First-principles data

| compound | symmetry | system | functional | result |
|---|---|---|---|---|
| ZnSnO2 | P4mm | - | PBEsol+D3 | computed minimum direct energy gap 1.737 eV |
| RuNiGaAl | P4mm | under biaxial strain of -3% in the (001) plane, other dimensions fixed | DFT (PBE) | DOS within ~0.2 eV of E_F 0.339 states/eV per atom; ⟨v_F⟩ 5.467 10⁵ m/s |